Calculated properties

BeZnS<sub>2</sub> in P3m1, -1.5% biaxial strain in the (0001) plane / MACE-MPA-0 (machine-learned potential) / E(ε) − E(0) 4.079 meV/atom / half-trace of the in-plane stress tensor (compression negative) -2.581 GPa
LiInAuSn in F-43m / PBEsol / atomic volume 20.0 Å^3/atom
Pb2Pd3As in R-3m / PBE / formation energy -0.25 eV atom⁻¹
VZrTiS<sub>6</sub>, 2D sheet / PBE / total magnetic moment per atom 0.11 μB per atom